r²SCAN+rVV10 run on CH3F adsorbed on OH-terminated amorphous SiO2 (4.1 OH nm⁻²), non-dissociative adsorption, θ = 0.69 nm⁻² (remark: one small patch, and a learned potential made the glass; the surface is metastable, as it has a lower form) finished: min. d(H···F), H-bond with surface O-H as the donor = 1.86 Å, largest change in carbon-fluorine bond length on adsorption = 0.037 Å, largest change in carbon-hydrogen bond length on adsorption = -0.004 Å